Calculated properties

The reaction [C5H13O2Si]* + Mo(CO)6 → [C5H13O2Si]Mo(CO)5* + CO at a full inhibitor layer of trimethoxy(propyl)silane (bound by Si(nPr)(OMe)3 + H* → SiC5H13O2* + CH4O; 2.8 per nm²), less one molecule per cell, on amorphous SiO2 surface with an OH density of 4.1 nm⁻² (cell footprint 1.45 nm²) was studied in optB88-vdW//r2SCAN+rVV10 (remark: not checked against measurements; one patch of a glass that a learned potential made; the slab has a lower form), where its transition-state energy (relative to the separated reactants) equals 0.68 eV, its activation barrier (from the adsorbed state) equals 1.61 eV, its reaction energy (from the separated reactants to the adsorbed products) equals 0.22 eV and its reaction energy (from the separated reactants to the separated products) equals 0.45 eV.
Within PBE0-D3(BJ)//ωB97X-D3(BJ), the gas-phase dissociation Zn(OH)(iPr-amd) → Zn(iPr-amd) + OH (iPr-amd: N,N'-diisopropylacetamidinato) (remark: not checked against measurements) is found to have a bond dissociation energy at 0 K of 4.14 eV.
Within r2SCAN+rVV10, one Rh atom on unsupported 1H-MoS2 monolayer at 4% biaxial tensile strain with a closest pair of S vacancies split between the two faces (remark: this method missed its lab check) is found to have a binding energy (at its deepest site, against the free atom, positive if bound) of 5.31 eV, an energy relative to bulk Rh (at its deepest site) of 0.48 eV and an energy relative to an adatom on the pristine sheet (at its deepest site) of -2.10 eV.
Within GGA-PBEsol, Sn-substituted perovskite CaTiO3 (2 Sn on Ti sites per 8 formula units) (one quasirandom arrangement, vanishing stress tensor, sp. gr. P21, pseudocubic directions labeled so that a ≤ b ≤ c) (remark: the same calculation in PBEsol on the r2SCAN+rVV10 structure missed its lab check) is found to have an optical permittivity along a of 5.55, an optical permittivity along b of 5.59 and an optical permittivity along c of 5.51.
Within r²SCAN, an O atom (bonded to 3 In and 1 Zn; 3.78 Å from the defect) at interstitial H (charge -1; as a hydroxyl; nearest metals Zn at 2.4 Å, Zn at 2.5 Å, In at 2.5 Å, In at 2.6 Å and In at 2.7 Å) in amorphous In-Zn-O with In:Zn = 1:1 (remark: not checked against measurements; a learned potential made the glass; it may ionize in a larger cell; metals trap two of the electrons, and in HSE06 such forms are almost never as stable as charge +1; includes a lasting rearrangement of the glass; without the cell's charged background, about 0.2 eV higher per unit of positive charge; with the core hole its sign may differ) is found to have an initial-state O 1s binding-energy shift (relative to its element's mean in the defect-free film) of -0.09 eV and an initial-state O 1s binding-energy shift (relative to the same atom without the defect) of -0.01 eV.
The reaction O-H* + HfCp2Cl2 → O-Hf(C5H5)Cl2* + CpH (HfCp2Cl2 = dichlorobis(cyclopentadienyl)hafnium) on amorphous HfO2 surface with an OH density of 6.7 nm⁻² (cell footprint 1.19 nm²) was studied in optB88-vdW//r2SCAN+rVV10 (remark: not checked against measurements; one patch of a glass that a learned potential made), where its reaction energy (from the separated reactants to the adsorbed products) equals -1.89 eV, its reaction energy (from the separated reactants to the separated products) equals -1.42 eV and its desorption energy of the gaseous product equals 0.47 eV.
The reaction [C2H6N]* + AlMe3 → Me* + [C2H6N]AlMe2 (AlMe3 = trimethylaluminium) at a full inhibitor layer of bis(dimethylamino)dimethylsilane (bound by SiMe2(NMe2)2 → SiC4H12N* + C2H6N*; 1.3 per nm²) on W (110), bare (at a gas pressure of 10 Pa, in a 1.48 nm² simulation cell) was studied in transition-state theory on rev-vdW-DF2//r2SCAN+rVV10 (remark: not checked against measurements; from a constrained structure, not a true saddle; with estimated vibrations), where its log10 of the net rate per site in s⁻¹, ignoring competing reactions (150 °C) equals 4.2, its log10 of the net rate per site in s⁻¹, ignoring competing reactions (250 °C) equals 3.7 and its log10 of the net rate per site in s⁻¹, ignoring competing reactions (350 °C) equals 2.9.
Within PBE0-D3(BJ)/SMD//B3LYP-D4, Si-O bond breaking by HF2⁻(aq) in SiO2 modeled as a Si(OSiH3)3-OSiH3 cluster (with 3 extra explicit water molecules and 1 M etchant, via an associative route) (remark: this method missed its lab check; the change with temperature is unreliable) is found to have a log10 of the Eyring rate per bond in s⁻¹ (80 °C, 1 mol/L of etchant) of 1.5.
The reaction C=C + HF → C(F)-CH of one molecule with one C=C bond in a-C:H with 36 at.% H (modeled as C96H54) (at one 1.34 Å bond picked as typical, with the attacked C bonded to 3 C, and the double bond's other C to 1 H and 2 C at angles of 118° and 118° to the bond) was studied in PBE0-D3(BJ) on r2SCAN+rVV10 geometries (remark: the same calculation in r2SCAN+rVV10 missed its lab check on reaction energies; the glass is a bond-switching model), where its reaction energy (from the free gas and the empty glass, negative if favourable) equals 0.10 eV.
The vacancy–F complex (V_Ga–F_O) in β-Ga2O3 (C2/m, no. 12) (charge -1, spin 1/2, on the Ga site with 4 O at a mean 1.84 Å and the O site with 3 Ga at a mean 1.91 Å, about Cs symmetry, nucleus: O with 2 Ga at 1.97 to 1.98 Å, with the most spin) was studied in HSE, where its isotropic ¹⁷O hyperfine coupling a equals -47.6 MHz, its axial ¹⁷O hyperfine coupling b (A∥ = a + 2b) equals -135 MHz, its quadrupole coupling eQVzz/h of ¹⁷O equals -14.6 MHz, its field-gradient asymmetry η equals 0.31, its net spin on the atom (in its Voronoi cell) equals 0.931 electrons and its net s spin on the atom (in its PAW sphere) equals 0.013 electrons.
B on Ga's site in wurtzite GaN (P63mc) (charge 0, C3v symmetry, local vibrational mode: the 2nd highest of 4, degenerate) was studied in r²SCAN (remark: may lie within the host's longitudinal optical band), where its isotope shift of the harmonic wavenumber (¹⁰B in place of ¹¹B at the defect's B) equals 13.6 cm-1.
a regular In-O bond near the interface of amorphous SiO2 on amorphous InGaZnO4 (1.8 Å into the amorphous InGaZnO4 from interface 1, total charge 0, reaction: among the atoms of In-O + HF, a step that breaks In-O, In-O, Zn-O, Zn-F, Zn-O and O-H and forms In-O, In-F, Zn-O, Zn-O and O-H) was studied in r2SCAN + transition-state theory with a kT/h prefactor (remark: one path at one site in one model; a more direct path may be much lower; may include a change elsewhere in the stack; not checked against measurements), where its log10 of the zero-point-corrected forward rate per second (at 125 °C) equals 0.3, its log10 of the zero-point-corrected forward rate per second (at 400 °C) equals 5.7, its log10 of the zero-point-corrected reverse rate per second (at 125 °C) equals -0.6 and its log10 of the zero-point-corrected reverse rate per second (at 400 °C) equals 5.2.
MoO2Cl2 adsorbed on amorphous InGaZnO4 surface with an OH density of 6.9 nm⁻² (at a gas pressure of 10 Pa, in a 1.16 nm² simulation cell) was studied in transition-state theory on HSE06-D3(BJ)//r2SCAN+rVV10 (remark: not checked against measurements; one patch of a glass that a learned potential made; the adsorbed molecule has a nearly broken bond; the slab has a lower form), where its log10 of the equilibrium fractional coverage by the intact molecule, ignoring reactions (250 °C) equals 0.0.
Within ωB97M-V//ωB97X-D3(BJ), the gas-phase dissociative ionization e⁻ + W(tBu)F5 → W(tBu)F4⁺ + F + 2 e⁻ (remark: not checked against measurements) is found to have a thermochemical threshold energy at 0 K of 12.11 eV.
the reaction Bi(NH2)(g) + e⁻ → Bi⁺(g) + NH2(g) + 2e⁻ was studied in CCSD(T)//ωB97X-D3(BJ) (remark: not checked against measurements; an atom's spin-orbit lowering may be too small), where its thermochemical threshold energy at 0 K equals 9.23 eV.
The etch step *TiCl2 + HCl(g) → *TiCl2-Cl + H (on 1 O) (HCl splitting its H-Cl bond) on chlorinated rutile TiO2(110) surface with 2.6 terminal and 2.6 bridging Cl atoms per nm² (site with one Ti initially coordinated to four O (1.83, 1.84, 1.96, 2.01 Å) and two Cl (2.47, 2.50 Å), 1.15 nm² surface cell) was studied in HSE06-D3(BJ)//r2SCAN+rVV10 (remark: not checked against measurements; a higher saddle may lie on the way; includes the strain of a crowded layer; other bonds change too; sensitive to the slab's thickness; the product isn't quite the equation's; the saddle covers only a later part of the step; the saddle covers only part of the step), where its reverse barrier equals 1.01 eV.